Simulation summary

the gas-phase reaction Ti(NMe2)3(iPr-amd) → Ti(NMe2)3 + iPr-amd (iPr-amd: N,N'-diisopropylacetamidinato) was studied in a collision-limit estimate on ωB97M-V//PBE0-D3(BJ) (remark: not checked against measurements), where its upper limit of log10 k∞ (k∞ in s⁻¹) at 200 °C equals -19.1, its upper limit of log10 k∞ (k∞ in s⁻¹) at 300 °C equals -12.1 and its upper limit of log10 k∞ (k∞ in s⁻¹) at 400 °C equals -7.1.
A Ga atom (bonded to 4 O; 2.77 Å from the defect) at an O vacancy holding two H (charge 0; as two H on metals; the missing O was bonded to 2 In and 1 Ga; nearest metals In at 1.8 Å, Ga at 2.1 Å, In at 2.4 Å, Ga at 3.1 Å and Zn at 3.4 Å) in amorphous In-Ga-Zn oxide (In:Ga:Zn = 3:1:2) was studied in r2SCAN (remark: not checked against measurements; a learned potential made the glass; includes a lasting rearrangement of the glass; with the core hole its sign may differ), where its Ga 1s binding energy shift in the initial-state approximation, relative to the Ga mean in the pristine film equals -0.22 eV and its change in the atom's initial-state Ga 1s binding energy on introducing the defect equals -0.04 eV.
Within PBEsol + non-self-consistent spin-orbit coupling, a freestanding [111]-oriented nanowire, 0.93 nm in diameter, of platinum (Pt) (space group Fm-3m) (31 atoms per period) is found to have a N(E_F) of 1.95 states/(eV atom).
Within PBEsol, Li2CuSn2 (space group I41/amd) (r2SCAN-relaxed structure) is found to have a ρ₀λ product along a (constant mean free path approximation) of 15.8 ×10⁻¹⁶ Ω m², a ρλ along the c axis at constant λ of 19.2 ×10⁻¹⁶ Ω m² and a resistivity × mean free path (constant MFP, based on direction-averaged conductivity) of 16.8 ×10⁻¹⁶ Ω m².
C in an interstitial position in scandium trialuminide (Al3Sc) (space group Pm-3m) (energetically preferred site, C with 4 Al and 2 Sc neighbors) was studied in r2SCAN, where its q_Bader(C) equals -3.15 e and its C Bader volume equals 18.0 Å3.
Within rev-vdW-DF2, a parallel bilayer of GaS on H-MoTe2 in AbA AbbA stacking (registry given bottom first, anions in caps, strained to a shared lattice constant a) (remark: not checked against measurements; sensitive to the choice of valence shells) is found to have an energy relative to AbA BccB stacking of 74.95 meV per unit cell and a vertical separation between the closest atomic planes of neighboring layers of 3.945 Å.
Within harmonic transition-state theory on optB88-vdW//rev-vdW-DF2, the reaction SiO* → O* + Si* on Si-terminated tetragonal MoSi2(112) (remark: the same calculation in rev-vdW-DF2 missed its lab check on barriers) is found to have a log10 of the reverse reaction rate per site in s⁻¹ at unit coverages and 300 °C of 6.6 and a log10 of the reactive sticking probability at 300 °C of 0.0.
Within LDA, perovskite yttrium scandate is found to have a low-frequency dielectric constant (at 0 K) of 25.3.
Within B3LYP-D4/C-PCM with 12 explicit outer waters, aqueous [Cu(C3H2O4)2(H2O)]³⁻ (T-shaped, singlet, ligand bound by 2 carboxyl O; ligand, in any protonation state: malonate) is found to have an average distance from copper to the coordinated carboxyl oxygen of 1.923 Å, an average Cu–OH₂ bond length of 2.345 Å, a number of H-bonds donated to outer-shell waters of 0.00 and a number of hydrogen bonds donated to the solute by outer-shell water molecules of 13.
A Ta-for-Si substitution in 4H-silicon carbide (at the k site of Si, total magnetic moment 1 μ_B for q = 0 and 2 μ_B for q = -1) was studied in r2SCAN (remark: one charge would lose its carrier to a band; this method missed its lab check), where its trap level E_t − E_v (0/−1) equals 2.71 eV and its trap depth E_c − E_t (0/−1) equals -0.11 eV.
Within HSE06 ΔSCF on r²SCAN geometries, a Ge-for-N substitution in β-silicon nitride (charge +3, on the N site with 3 Si at 1.73 to 1.74 Å, atom: Ge with 6 N at 2.31 to 2.96 Å and 5 Si at 2.81 to 2.97 Å, part of the defect) (remark: such values missed their lab check) is found to have a Ge 2p XPS chemical shift vs. Ge on the Si site (q = 0) of 1.96 eV.
gaseous Ga(NH2)2 (name: diamidogallium) was studied in ωB97M-V//ωB97X-D3(BJ) (remark: not checked against measurements), where its first vertical ionization energy equals 7.90 eV, its adiabatic ionization energy equals 6.58 eV, its vertical electron affinity equals 1.01 eV, its EA_ad equals 1.47 eV and its vertical electron detachment energy of the anion equals 1.81 eV.
Within optB88-vdW//rev-vdW-DF2, CH2CHC(CCH)CHC* dissociation to CHCHC(CCH)CHC* + H* at the (10-15) surface of ruthenium (remark: the same calculation in rev-vdW-DF2 missed its lab check) is found to have an intrinsic activation energy of the surface step, from the adsorbed reactant of 0.60 eV.
A Si atom (in C6H14NSi; bonded to N and 2 C, and to O of the surface) of the adsorbed product of the step O-H* + SiMe3(NC4H8) → O-SiMe2(NC4H8)* + CH4 on SiO2 (amorphous, 4.1 surface OH per nm²) (at a coverage of 0.69/nm²) was studied in r²SCAN ΔSCF on r²SCAN+rVV10 geometries (remark: its lab check passed, but had no case like this; one small patch, and a learned potential made the glass; the surface is metastable, as it has a lower form; the product may have lower forms), where its E_B(Si 2p3/2) (adsorbate-free surface E_vac = 0, calibrated to one experimental line) equals 107.02 eV, its E_B(Si 2p3/2) − E_B(substrate Si 2p3/2) equals -1.84 eV, its initial-state contribution to the Si 2p3/2 core-level shift relative to the substrate peak equals -1.61 eV and its Si 2p3/2 core-level shift from the substrate line (final-state part only) equals -0.23 eV.
crystalline germanium (Fd-3m) with 3.4×10²⁰ cm⁻³ of aluminum impurities occupying 0.781% of the lattice sites (periodic charge-neutral doping, pristine r2SCAN lattice constants, SOC not included, using the L-valley conduction band edge) was studied in TASK on r²SCAN geometries (remark: not checked against measurements), where its E_VBM − E_F (pristine host, rigid bands, equal hole concentration) equals 0.235 eV and its D(E_F) for rigid bands of the pure host at matched hole density equals 2.3e+21 per eV per cm³.
Within B3LYP-D4/C-PCM, transition state 2 of the Si(CH2SiH3)(OH)2-NHSiH3 + HF2⁻ reaction in aqueous solution (Si–N scission, cluster model of SiCN) (3 further explicit waters, etchant at 1 mol/L, associative path; at this point: Si-N breaks) is found to have an interatomic distance r(Si-N) for the bond to the departing group of 2.434 Å and a magnitude of the imaginary wavenumber of 136 1/cm.